DFT results

ordered Sn₀.₁₂₅Ge₀.₇₅Si₀.₁₂₅ in Cm | HISS | electronic DOS in a window of about ±0.4 eV centered on the Fermi energy: 0.007 states/eV per atom